We ran ωB97M-V//ωB97X-D3(BJ) on the gas-phase dissociation WMe3⁻ → WMe2 + CH3⁻ (remark: not checked against measurements; spin-contaminated) and found that its dissociation energy at 0 K is 3.21 eV. When AlN (wurtzite), Mg content 16.7% and Zr content 16.7% of cation sites (σ = 0, monodomain, single SQS configuration, Al$_{32}$Mg$_8$Zr$_8$N$_{48}$) is calculated with r²SCAN (remark: not checked against measurements), the piezoelectric constant e33 is 2.29 C/m², the piezoelectric constant e31 is -0.67 C/m², the piezoelectric constant e15 is -0.29 C/m² and the piezoelectric constant e31,f of a clamped film is -1.83 C/m².